[PET-OMat-S (machine-learned potential)] tetragonal LaPdAl₅ intermetallic (P4/mmm): single-crystal elastic constant C44 = 52.17 GPa, ν_H = 0.221, aggregate compressional wave velocity V_P = 5.744 km/s, S-wave velocity of the polycrystalline material = 3.438 km/s, Θ_D (elastic) = 418.7 K
[PBEsol] Mn2Fe5Al (I4/mmm): average DOS within approximately ±0.2 eV of the Fermi level = 1.234 states/eV per atom, polycrystalline shear modulus in the Voigt-Reuss-Hill approximation = 84.67 GPa, modulus of elasticity (Hill average) = 224.1 GPa, single-crystal elastic constant C11 = 365.5 GPa, single-crystal elastic constant C12 = 72.50 GPa, single-crystal elastic constant C13 = 197.9 GPa
[r2SCAN+D3(BJ)] trigonal Ta₂SiSeTe (P3m1), +2% [11̄00] uniaxial strain, lateral dimensions fixed: computed E_gap = 0.0 eV
[PBEsol+DMFT] orthorhombic Pd₆Cu₂Zn intermetallic (Fmmm): long-time d-shell moment in the paramagnet (maximum over sites) = 0.039 μ_B, instantaneous d-shell moment (maximum over sites) = 0.598 μ_B, effective mass enhancement = 1.048
[AM05] orthorhombic FePtCu intermetallic (Imm2), parallel magnetic moments: net spin moment = 1.1 μ_B/atom
[PBEsol+DMFT] tetragonal VRu₈ intermetallic (I4/mmm): long-time d-shell moment in the paramagnet (maximum over sites) = 0.241 μ_B, instantaneous d-shell moment (maximum over sites) = 1.837 μ_B, effective mass enhancement = 1.232
[PBEsol] tetragonal sodium monouranate (I4/mmm): lowest zone-center optical phonon frequency (negative if imaginary) = -47.00 cm-1, ε_∞ (isotropic average) = 3.861, direction-averaged n(0) = 1.965, extraordinary minus ordinary refractive index = -0.296
[PBEsol] triclinic Ta₂As₂SO (P1̄): mean atomic volume = 17 Å^3/atom
[r2SCAN+rVV10] tetragonal strontium iridium silicide (SrIr₂Si₂) (I4/mmm), +3% [100] uniaxial strain: average DOS within approximately ±0.2 eV of the Fermi level = 0.246 states/eV per atom
[PBEsol+U] tetragonal U₂O₂Te (I4/mmm): net spin moment = 1.2 μ_B/atom
[AM05] tetragonal calcium ruthenium carbide (CaRuC) (P4/nmm), P = 3 GPa: computed E_gap = 0.0 eV
[MACE-MPA-0 (machine-learned potential)] tetragonal RhPd₃Cu₄ intermetallic (I4/mmm): lowest zone-center optical phonon frequency (negative if imaginary) = 85.81 cm-1
[HSE06+D3] cubic C₄H₁₂Br₄FeAs (F4̄3m), +1.5% shear deformation between [001] and [110] (remark: doubtful: the result may have an error that comes from the set-up or the analysis): electron band mass = 3.41 m0
[HSE06+D3(BJ)] V5Te2 (I4/mmm): mean atomic volume = 16 Å^3/atom
[WC] Hf2RuAl3 (P63/mmc), +3.6% uniaxial strain along [11-20]: computed E_gap = 0.0 eV
[MS1] tetragonal Ir₄MgZnTi₂ intermetallic (I4/mmm): formation energy from the elements = -0.7 eV atom⁻¹